compound & symmetry & functional & result \\
\hline
PdCoCs2O4 & C2/m, monoclinic & r2SCAN+U+rVV10 & net magnetization 0.0 μ_B/atom \\
RuReV4 & P4/mmm, tetragonal & r2SCAN & Fermi-level density of states 0.55 per eV per atom \\
Al2InTlCl8 & R-3, rhombohedral & r2SCAN+SOC & spin-splitting energy ΔE (VB) 0.00 meV; valence-band spin-splitting coefficient α 0.00 eV Å; CB spin splitting 0.00 meV; conduction-band spin-splitting coefficient α 0.00 eV Å \\
Pt2BaSi & Pnma, orthorhombic & r2SCAN & mean Bader charge on barium atoms 1.34 e; mean Bader charge on platinum atoms -1.35 e; mean Bader charge on silicon atoms 1.37 e \\